At the ωB97M-V/C-PCM//B3LYP-D4 level, the aqueous reaction in which H2O2 combined with NH3 oxidizes the silicon–silicon bond of SiH2F-SiH3 (a molecular model of silicon) (3 further explicit H2O molecules, [etchant] 1 M, preassociated, alternative path, multistep oxidation pathway) (remark: this method missed its lab check) shows a Gibbs energy barrier at 25 °C (largest rise from the reactants or any minimum reached first) of 39.9 kJ/mol.